Ba2MgSbO6 [Fm-3m] by r²SCAN → net moment 0.10 μB per atom
V3FeGa2 [Cmmm, no. 65] by r²SCAN → field gradient Vzz (Fe) -7.14 ×10²¹ V/m², field gradient's asymmetry (Fe) 0.28
SrCa4Mg2 [Cmmm, no. 65] by r²SCAN → quadrupole coupling size (Mg) 5.60 MHz, highest NQR line (Mg) 1.67 MHz
NaNbSeS [P63mc] by r²SCAN → mean electron mass 0.63 electron masses
Zr6Ga3C2N [C2/m, no. 12] by r²SCAN → volume 16.6 Å³ per atom
La6Sb2Te3Se [C2/m] by r²SCAN+rVV10 → states at Fermi level with spin-orbit coupling 0.46 per eV per atom
SrLa4Se5 [C2/m, no. 12] by r²SCAN+rVV10 → interband ε2 (3 eV) 1.4, interband ε2 (5 eV) 7.5
BaCuAl6 [P4/mmm, no. 123] by r²SCAN → mean interband ε2 from 800 to 2500 nm 29
Fe5Cu [Cmmm] by r²SCAN → nearest neighbours (Fe–Fe) 2.46 Å, nearest neighbours (Fe–Cu) 2.49 Å
Li6NiBr8 [Fm-3m] by r²SCAN+U → energy of formation -1.52 eV per atom
Cs2NaRhBr6 [P-3m1, no. 164] by r²SCAN+rVV10 → energy of formation -1.44 eV per atom
CrVF5 [C2/c, no. 15] by r²SCAN+U → field gradient Vzz (Cr) 7.98 ×10²¹ V/m², field gradient's asymmetry (Cr) 0.36, quadrupole coupling size (Cr) 28.9 MHz, highest NQR line (Cr) 14.8 MHz, field gradient Vzz (V) -7.04 ×10²¹ V/m², field gradient's asymmetry (V) 0.22
Sc3Mn3Ge2Si [P-62m, no. 189] by r²SCAN (remark: metallic, and in good metals electrons carry most of the heat) → bulk over shear modulus 1.35, longitudinal sound speed 6.05 km/s, transverse sound speed 3.70 km/s, mean sound speed 4.08 km/s, Debye temperature 474 K, minimum lattice thermal conductivity 1.1 W/(m K)
Sr2InGeSe5 [Cmc21, no. 36] by r²SCAN+rVV10 (remark: metallic, and in good metals electrons carry most of the heat) → bulk over shear modulus 2.00, longitudinal sound speed 3.73 km/s, transverse sound speed 2.05 km/s, mean sound speed 2.28 km/s, Debye temperature 228 K, minimum lattice thermal conductivity 0.49 W/(m K)
HfMn2Al5 [I4/mmm, no. 139] by r²SCAN → reflectance (450 nm) 53 %, reflectance (550 nm) 53 %, reflectance (633 nm) 56 %, reflectance (650 nm) 56 %
AgZn2 [C2/m, no. 12] by r²SCAN → field gradient Vzz (Ag) -1.42 ×10²¹ V/m², field gradient's asymmetry (Ag) 0.79